Calculated properties

HSE06 gives a (001) film of Zn5Mn2 (thickness ≈ 10 Å, indexed as {11-23} in the underlying hexagonal cell, Ni substituted for the outermost Mn) a net spin moment of 0.76 Bohr magnetons per atom.

r2SCAN predicts that Zn substituting for Ga (site 1 of 2) in Ga2AlAs3 (C2221) (1 in 8) has a ΔE_sub of 0.90 eV.

r2SCANh predicts that Ga3In3PAs5 (R3, no. 146) (remark: doubtful) has a calculated VBM–CBM gap of 0.59 eV.

r2SCAN gives ordered In0.5Al0.5P0.25Sb0.5As0.25 (Cmm2, no. 35) an atomic volume of 28.0 Å^3/atom.

MACE-MPA-0 (machine-learned potential) gives AgCo4MnTe7Se (R3m) a bulk modulus B_0 of 61 GPa.

PBEsol predicts that SnCu2MgSe4(110) surface (Pmn2_1, no. 31) (10.6 Å thin film) has a VBM depth below vacuum of 4.96 eV.

PBEsol predicts that a Cd dopant on a Sn site (next to 3 Cu and 3 Ni) in Sn4CuAuNi2 (P-3m1, no. 164) (1 in every 16 substituted) has a density of states within about 0.4 eV of the Fermi energy of 0.457 states/eV per atom.

r2SCAN+SOC gives BaMgAg (Pnma) a density of states within about 0.4 eV of the Fermi energy of 0.655 states/eV per atom.

rev-vdW-DF2 predicts that a neutral C vacancy (2-fold site) in H8CdC4N6S4 (P-1) (46-atom cell, from the pure elements) has a defect formation enthalpy ΔH_f of 1.82 eV.

EAM (force field) predicts that Ni5Co (P4/mmm, no. 123) (remark: without LO-TO splitting) has a highest Γ-point phonon frequency of 326 cm^-1.

r2SCAN predicts that Cu3AsSe4(110) surface (Pmn2_1, no. 31) (10.1 Å thin film) has a surface energy γ of 0.32 J m-2.

PET-OMat-S (machine-learned potential) predicts that a neutral Zr-on-In antisite in Zr4InC2S (P-6m2) (32-atom cell, from the pure elements) has a defect formation enthalpy ΔH_f of 1.30 eV.

AM05 gives a neutral Sn-on-Si antisite (site 2 of 3) in ordered Sn0.4Si0.6 (I-4m2, no. 119) (30-atom supercell, Si-rich conditions) (remark: doubtful: it includes the strain energy of another functional's geometry) a defect formation enthalpy ΔH_f of -0.32 eV.

PBEsol gives CdBa2B2O6(100) surface (C2/m, no. 12) (8.5 Å thin film) a VBM depth below vacuum of 4.23 eV.

HISS predicts that ScHf4Rh5 (P4/mmm) has a density of states within about 0.2 eV of the Fermi energy of 0.629 states/eV per atom.

r2SCAN gives a neutral Mg-on-Ga antisite (14-fold site) in Ga2FeRu4Mg (P4/mmm, no. 123) (32-atom host supercell, chemical potentials taken from the elemental phases) (remark: not the ground state; doubtful: it includes the strain energy of another functional's geometry) a defect formation enthalpy ΔH_f of 1.45 eV.

r2SCAN gives a neutral Mo vacancy in MoSn5 (I4/mcm) (24-atom cell, Mo-rich) (remark: doubtful) a defect formation enthalpy ΔH_f of 1.35 eV.

PBEsol predicts that Ta substituting for Zr in Zr2V3Cr (R-3m) (1 in 8) has a density of states within about 0.4 eV of the Fermi energy of 1.376 states/eV per atom.

PBEsol predicts that Cl substituting for Se in a sheet of PtSe2 (4.17% Cl) has an E_vac − E_F of 4.53 eV.

r2SCAN+rVV10 predicts that a neutral Se-on-Pt antisite in PtSnSe4 (P-3m1, no. 164) (supercell of 24 atoms) has a density of states within about 0.4 eV of the Fermi energy of 0.190 states/eV per atom.

AM05 gives BiInCsH(11-20) surface (P3m1, no. 156) (7.1 Å thin film) a conduction band minimum below the vacuum level of 2.26 eV.

PET-MAD-S 1.6 (machine-learned potential) predicts that the (010) surface of AgBi2Se3Cl (P21/m) (8.2 Å film) has a surface energy γ of 0.33 J m-2.

PBEsol predicts that Ga2CuPd3 (P4/mmm, no. 123) has a lowest optical-branch frequency at the BZ center (negative for an imaginary mode) of 67.15 cm^-1.

r2SCAN predicts that InCuPd2Sc4 (R-3m, no. 166) has a lattice parameter a of 4.735 Å, a c-axis length of 23.16 Å, a mass density of 6.326 g/cm³, an average nearest-neighbor distance of 2.807 Å and a minimum interatomic distance of 2.719 Å.

HSE06 gives PdPt4Fe(110) surface (P4/mmm, no. 123) (3.9 Å thin film) (remark: doubtful) an E_vac − E_F of 5.42 eV.

AM05 gives a Ba dopant on a Ta site in β-Ta2N (1 in every 18 substituted) (remark: doubtful: it includes the strain energy of another functional's geometry) a ΔE_sub of 5.85 eV.

HSE06 gives ThCr2Si2-type Fe2HoSi2 (I4/mmm, no. 139) a calculated VBM–CBM gap of 0.00 eV.

r2SCAN+rVV10 gives Nb8Ge(100) surface (Fmmm, no. 69) (9.2 Å thin film) a surface energy γ of 2.41 J m-2.

PBEsol predicts that a neutral Cu-on-In antisite in In2Cu3Pd4 (C2/m, no. 12) (supercell of 36 atoms) has a density of states within about 0.4 eV of the Fermi energy of 0.395 states/eV per atom.

LDA predicts that a neutral Al vacancy in Al2CoLaMg (P4/mmm, no. 123) (30-atom host supercell, chemical potentials taken from the elemental phases) has a defect formation enthalpy ΔH_f of 2.95 eV.

HSE06 predicts that In4Ga3P6As (R3m) has a calculated width of the largest electronic gap close to E_F of 1.037 eV and a calculated highest occupied to lowest unoccupied eigenvalue gap of 1.037 eV.

PET-OMat-S (machine-learned potential) gives Cu3NiCo3 (Imm2, no. 44) a polycrystalline shear modulus in the Voigt-Reuss-Hill approximation of 73.90 GPa, a VRH Young's modulus of 193.6 GPa, a Poisson's ratio (Hill) of 0.310, an aggregate compressional wave velocity V_P of 5.460 km s⁻¹, an isotropic aggregate V_S of 2.866 km s⁻¹ and an elastic-constant Debye temperature T_D of 426.1 K.